{"formula": "Ga2Mn3Dy3Si", "sg": "P-62m, No. 189", "xc": "DFT-r2SCAN", "remark": "4f moments left out", "normalized volume derivative of the magnetic moment, (V/M)(dM/dV)": 0.51, "bulk modulus (K) [GPa]": 77.9}
{"formula": "SnInBa2O6", "sg": "Fm-3m, No. 225", "xc": "DFT-r2SCAN", "normalized volume derivative of the magnetic moment, (V/M)(dM/dV)": 0.10, "bulk modulus (K) [GPa]": 128}
{"formula": "C2H6MnO6S", "sg": "Fddd", "xc": "r2SCAN+U+rVV10", "normalized volume derivative of the magnetic moment, (V/M)(dM/dV)": 0.01, "bulk modulus (K) [GPa]": 34.0}
{"formula": "Zn4PdTi5", "sg": "Pmmm, No. 47", "xc": "DFT-r2SCAN", "normalized volume derivative of the magnetic moment, (V/M)(dM/dV)": 1.00, "bulk modulus (K) [GPa]": 122}
{"formula": "Ba2MnS4", "sg": "Pnma", "xc": "r2SCAN+rVV10", "normalized volume derivative of the magnetic moment, (V/M)(dM/dV)": 0.21, "bulk modulus (K) [GPa]": 42.3}
{"formula": "Ti4CrAl3", "sg": "P4/mmm", "xc": "DFT-r2SCAN", "normalized volume derivative of the magnetic moment, (V/M)(dM/dV)": 4.37, "bulk modulus (K) [GPa]": 122}
{"formula": "FeRuIr2", "sg": "P4/mmm", "xc": "DFT-r2SCAN", "normalized volume derivative of the magnetic moment, (V/M)(dM/dV)": 0.89, "bulk modulus (K) [GPa]": 293}
{"formula": "Mn7Cr2Zr3", "sg": "R-3m, No. 166", "xc": "DFT-r2SCAN", "normalized volume derivative of the magnetic moment, (V/M)(dM/dV)": 1.24, "bulk modulus (K) [GPa]": 81.1}
{"formula": "GaIrNiTa", "sg": "I-4m2, No. 119", "xc": "DFT-r2SCAN", "normalized volume derivative of the magnetic moment, (V/M)(dM/dV)": 0.58, "bulk modulus (K) [GPa]": 234}
{"formula": "Cu4Pd3Mn", "sg": "Immm, No. 71", "xc": "DFT-r2SCAN", "normalized volume derivative of the magnetic moment, (V/M)(dM/dV)": 0.19, "bulk modulus (K) [GPa]": 161}
{"formula": "SrNi2Ir", "sg": "R-3m", "xc": "DFT-r2SCAN", "normalized volume derivative of the magnetic moment, (V/M)(dM/dV)": 2.53, "bulk modulus (K) [GPa]": 86.8}
{"formula": "AlZn2Ti9", "sg": "P4/mmm, No. 123", "xc": "DFT-r2SCAN", "normalized volume derivative of the magnetic moment, (V/M)(dM/dV)": 7.31, "bulk modulus (K) [GPa]": 108}